Simulation summary

BaPd in #63 (a < c < b) was studied in RPBE + Boltzmann transport with electron-phonon scattering (remark: the same calculation in r2SCAN missed its lab check; may not be converged), where its electron-phonon resistivity at 295 K along [100] equals 65.9 μΩ·cm, its ρph along the b axis at 295 K equals 54.5 μΩ·cm, its phonon-limited electrical resistivity along c at 295 K equals 26.7 μΩ·cm, its phonon-limited resistivity 3/Tr(σ) at 295 K equals 42.3 μΩ·cm and its EMFP at 295 K (ρλ product / phonon-limited resistivity) equals 24.3 nm.
LaOs2Si2 in #139 was studied in r²SCAN+SOC + Boltzmann transport (remark: the same calculation in r2SCAN missed its lab check), where its electron-phonon resistivity at 295 K along [100] equals 30.0 μΩ·cm, its phonon-limited electrical resistivity along c at 295 K equals 13.2 μΩ·cm and its average electrical resistivity over crystal directions at 295 K, phonon scattering only equals 21.1 μΩ·cm.
α-titanium aluminium carbide 312 was studied in RPBE + Boltzmann transport (remark: the same calculation in r2SCAN missed its lab check), where its electron-phonon resistivity at 295 K along [100] equals 13.1 μΩ·cm, its phonon-limited electrical resistivity along c at 295 K equals 70.0 μΩ·cm and its average electrical resistivity over crystal directions at 295 K, phonon scattering only equals 18.0 μΩ·cm.
Within r²SCAN + Boltzmann transport with electron-phonon scattering, NaPb3 in Pm-3m (remark: this method missed its lab check) is found to have a phonon contribution to the electrical resistivity at 295 K of 30.1 μΩ·cm and an EMFP at 295 K (ρλ product / phonon-limited resistivity) of 3.35 nm.
Within PBEsol + Boltzmann transport with electron-phonon scattering, CaSn in #63 (unit cell chosen so that c < a < b) (remark: the same calculation in r2SCAN missed its lab check) is found to have an electron-phonon resistivity at 295 K along [100] of 36.5 μΩ·cm, a ρph along the b axis at 295 K of 60.3 μΩ·cm, a phonon-limited electrical resistivity along c at 295 K of 29.7 μΩ·cm, a phonon-limited resistivity 3/Tr(σ) at 295 K of 38.6 μΩ·cm and an EMFP at 295 K (ρλ product / phonon-limited resistivity) of 6.60 nm.
Within RPBE + Boltzmann transport, Cu3Sn in #194 (remark: the same calculation in r2SCAN missed its lab check) is found to have an electron-phonon resistivity at 295 K along [100] of 8.95 μΩ·cm, a phonon-limited electrical resistivity along c at 295 K of 7.65 μΩ·cm and an average electrical resistivity over crystal directions at 295 K, phonon scattering only of 8.47 μΩ·cm.
YNi2Si2 in #139 was studied in r²SCAN+SOC + Boltzmann transport (remark: the same calculation in r2SCAN missed its lab check), where its electron-phonon resistivity at 295 K along [100] equals 21.1 μΩ·cm, its phonon-limited electrical resistivity along c at 295 K equals 11.8 μΩ·cm and its average electrical resistivity over crystal directions at 295 K, phonon scattering only equals 16.7 μΩ·cm.
Mg2Ni3Si in R-3m was studied in PBEsol + Boltzmann transport (remark: the same calculation in r2SCAN missed its lab check), where its electron-phonon resistivity at 295 K along [100] equals 24.7 μΩ·cm, its phonon-limited electrical resistivity along c at 295 K equals 6.95 μΩ·cm and its average electrical resistivity over crystal directions at 295 K, phonon scattering only equals 13.3 μΩ·cm.
ScAlGe in #63 (a < c < b) was studied in r²SCAN + Boltzmann transport with electron-phonon scattering (remark: this method missed its lab check), where its electron-phonon resistivity at 295 K along [100] equals 16.0 μΩ·cm, its ρph along the b axis at 295 K equals 30.1 μΩ·cm, its phonon-limited electrical resistivity along c at 295 K equals 19.8 μΩ·cm, its phonon-limited resistivity 3/Tr(σ) at 295 K equals 20.5 μΩ·cm and its EMFP at 295 K (ρλ product / phonon-limited resistivity) equals 9.63 nm.
Within PBEsol + Boltzmann transport with electron-phonon scattering, Sr2N in R-3m (remark: the same calculation in r2SCAN missed its lab check; without dispersion, so weakly bound layers or chains may lie too far apart) is found to have an electron-phonon resistivity at 295 K along [100] of 6.35 μΩ·cm, a phonon-limited electrical resistivity along c at 295 K of 68.1 μΩ·cm, a phonon-limited resistivity 3/Tr(σ) at 295 K of 9.10 μΩ·cm and an EMFP at 295 K (ρλ product / phonon-limited resistivity) of 35.4 nm.
CaNi2Si2 in I4/mmm was studied in PBEsol + Boltzmann transport (remark: the same calculation in r2SCAN missed its lab check), where its electron-phonon resistivity at 295 K along [100] equals 12.9 μΩ·cm, its phonon-limited electrical resistivity along c at 295 K equals 11.4 μΩ·cm and its average electrical resistivity over crystal directions at 295 K, phonon scattering only equals 12.4 μΩ·cm.
Sr in Im-3m was studied in r²SCAN + Boltzmann transport with electron-phonon scattering, where its phonon contribution to the electrical resistivity at 295 K equals 22.0 μΩ·cm and its EMFP at 295 K (ρλ product / phonon-limited resistivity) equals 11.6 nm.
Within RPBE + Boltzmann transport with electron-phonon scattering, AuCu3-type ScGa3 (remark: the same calculation in r2SCAN missed its lab check) is found to have a phonon contribution to the electrical resistivity at 295 K of 14.2 μΩ·cm and an EMFP at 295 K (ρλ product / phonon-limited resistivity) of 6.45 nm.
Within PBEsol + Boltzmann transport with electron-phonon scattering, NiAs-type PtSb in #194 (remark: the same calculation in r2SCAN missed its lab check) is found to have an electron-phonon resistivity at 295 K along [100] of 15.1 μΩ·cm, a phonon-limited electrical resistivity along c at 295 K of 19.5 μΩ·cm, a phonon-limited resistivity 3/Tr(σ) at 295 K of 16.4 μΩ·cm and an EMFP at 295 K (ρλ product / phonon-limited resistivity) of 6.30 nm.
Within r²SCAN + Boltzmann transport, Li2PdAl in F-43m (remark: this method missed its lab check) is found to have a phonon contribution to the electrical resistivity at 295 K of 7.47 μΩ·cm, a phonon contribution to the electrical resistivity at 373 K of 9.76 μΩ·cm and a phonon contribution to the electrical resistivity at 673 K of 18.3 μΩ·cm.
hexagonal tungsten monocarbide was studied in r²SCAN + Boltzmann transport (remark: this method missed its lab check), where its electron-phonon resistivity at 295 K along [100] equals 12.7 μΩ·cm, its phonon-limited electrical resistivity along c at 295 K equals 12.5 μΩ·cm and its average electrical resistivity over crystal directions at 295 K, phonon scattering only equals 12.6 μΩ·cm.
Within PBEsol + Boltzmann transport, L11 PtCu in R-3m (remark: the same calculation in r2SCAN missed its lab check) is found to have an electron-phonon resistivity at 295 K along [100] of 2.76 μΩ·cm, a phonon-limited electrical resistivity along c at 295 K of 4.45 μΩ·cm and an average electrical resistivity over crystal directions at 295 K, phonon scattering only of 3.16 μΩ·cm.
Within PBEsol + Boltzmann transport with electron-phonon scattering, bcc vanadium metal (remark: the mean free path is too short for Boltzmann transport to be reliable) is found to have a phonon contribution to the electrical resistivity at 295 K of 23.0 μΩ·cm and an EMFP at 295 K (ρλ product / phonon-limited resistivity) of 1.46 nm.
fcc elemental lead was studied in PBEsol + Boltzmann transport (remark: the lattice has imaginary phonons at 295 K in one or more functionals), where its phonon contribution to the electrical resistivity at 295 K equals 11.0 μΩ·cm, its phonon contribution to the electrical resistivity at 373 K equals 13.9 μΩ·cm and its phonon contribution to the electrical resistivity at 673 K equals 25.2 μΩ·cm.
Within r²SCAN + Boltzmann transport with electron-phonon scattering, L12 Zr3Al (remark: this method missed its lab check) is found to have a phonon contribution to the electrical resistivity at 295 K of 36.0 μΩ·cm and an EMFP at 295 K (ρλ product / phonon-limited resistivity) of 4.07 nm.
Within r²SCAN + Boltzmann transport with electron-phonon scattering, CrB-type ZrAl (a < c < b) (remark: this method missed its lab check) is found to have an electron-phonon resistivity at 295 K along [100] of 18.1 μΩ·cm, a ρph along the b axis at 295 K of 46.3 μΩ·cm, a phonon-limited electrical resistivity along c at 295 K of 39.7 μΩ·cm, a phonon-limited resistivity 3/Tr(σ) at 295 K of 29.4 μΩ·cm and an EMFP at 295 K (ρλ product / phonon-limited resistivity) of 4.70 nm.
Cs in P63/mmc was studied in RPBE + Boltzmann transport with electron-phonon scattering, where its electron-phonon resistivity at 295 K along [100] equals 26.2 μΩ·cm, its phonon-limited electrical resistivity along c at 295 K equals 25.0 μΩ·cm, its phonon-limited resistivity 3/Tr(σ) at 295 K equals 25.8 μΩ·cm and its EMFP at 295 K (ρλ product / phonon-limited resistivity) equals 13.0 nm.
FeB-type HfSi in Pnma was studied in RPBE + Boltzmann transport (remark: the same calculation in r2SCAN missed its lab check), where its electron-phonon resistivity at 295 K along [100] equals 20.9 μΩ·cm, its ρph along the b axis at 295 K equals 19.3 μΩ·cm, its phonon-limited electrical resistivity along c at 295 K equals 20.8 μΩ·cm and its average electrical resistivity over crystal directions at 295 K, phonon scattering only equals 20.3 μΩ·cm.
Ru2Al3 in #139 was studied in r²SCAN + Boltzmann transport with electron-phonon scattering (remark: this method missed its lab check), where its electron-phonon resistivity at 295 K along [100] equals 6.26 μΩ·cm, its phonon-limited electrical resistivity along c at 295 K equals 21.0 μΩ·cm, its phonon-limited resistivity 3/Tr(σ) at 295 K equals 8.17 μΩ·cm and its EMFP at 295 K (ρλ product / phonon-limited resistivity) equals 19.7 nm.
ScRu3C in Pm-3m was studied in r²SCAN + Boltzmann transport with electron-phonon scattering (remark: this method missed its lab check), where its phonon contribution to the electrical resistivity at 295 K equals 13.0 μΩ·cm and its EMFP at 295 K (ρλ product / phonon-limited resistivity) equals 10.1 nm.
Within PBEsol + Boltzmann transport with electron-phonon scattering, ε-hafnium(II) hydride in #139 (remark: the same calculation in r2SCAN missed its lab check) is found to have an electron-phonon resistivity at 295 K along [100] of 11.7 μΩ·cm, a phonon-limited electrical resistivity along c at 295 K of 11.5 μΩ·cm, a phonon-limited resistivity 3/Tr(σ) at 295 K of 11.6 μΩ·cm and an EMFP at 295 K (ρλ product / phonon-limited resistivity) of 15.9 nm.
LiPdAl2 in Fm-3m was studied in r²SCAN + Boltzmann transport with electron-phonon scattering (remark: this method missed its lab check), where its phonon contribution to the electrical resistivity at 295 K equals 5.73 μΩ·cm and its EMFP at 295 K (ρλ product / phonon-limited resistivity) equals 18.8 nm.
Re2C in #194 was studied in r²SCAN + Boltzmann transport (remark: this method missed its lab check), where its electron-phonon resistivity at 295 K along [100] equals 11.0 μΩ·cm, its phonon-limited electrical resistivity along c at 295 K equals 4.39 μΩ·cm and its average electrical resistivity over crystal directions at 295 K, phonon scattering only equals 7.33 μΩ·cm.
Within r²SCAN + Boltzmann transport with electron-phonon scattering, cubic zirconium monophosphide (remark: this method missed its lab check) is found to have a phonon contribution to the electrical resistivity at 295 K of 27.6 μΩ·cm and an EMFP at 295 K (ρλ product / phonon-limited resistivity) of 3.43 nm.
Within PBEsol + Boltzmann transport with electron-phonon scattering, PtIn2 in Fm-3m (remark: the same calculation in r2SCAN missed its lab check) is found to have a phonon contribution to the electrical resistivity at 295 K of 5.57 μΩ·cm and an EMFP at 295 K (ρλ product / phonon-limited resistivity) of 16.9 nm.
Within PBEsol + Boltzmann transport with electron-phonon scattering, AlB2-type BaGa2 (remark: the same calculation in r2SCAN missed its lab check) is found to have an electron-phonon resistivity at 295 K along [100] of 96.7 μΩ·cm, a phonon-limited electrical resistivity along c at 295 K of 219 μΩ·cm, a phonon-limited resistivity 3/Tr(σ) at 295 K of 119 μΩ·cm and an EMFP at 295 K (ρλ product / phonon-limited resistivity) of 2.08 nm.
Heusler Au2ZrIn in #225 was studied in PBEsol + Boltzmann transport with electron-phonon scattering (remark: the same calculation in r2SCAN missed its lab check), where its phonon contribution to the electrical resistivity at 295 K equals 24.2 μΩ·cm and its EMFP at 295 K (ρλ product / phonon-limited resistivity) equals 5.88 nm.